DFT results

Compound & System & Theory & Remark & Common logarithm of the rate constant of the back reaction in s⁻¹ per site, at 300 °C and unit coverages \\
\hline
reaction Ru(PhEt)* → Ru(cyclo[C(CH2CH2)CHCHCHCHCH])* + H* on Ru(10-15) precovered with 13.3 O per nm² & 1.35 nm² cell, PhEt: ethylbenzene & harmonic transition-state theory on r2SCAN+rVV10//rev-vdW-DF2 & the same calculation in rev-vdW-DF2 missed its lab check on clean surfaces' barriers; the layer rearranges into a higher form than its reference, and a lower one may exist; the surface itself rearranges; the search may have missed a lower arrangement of the layer & 5.2 \\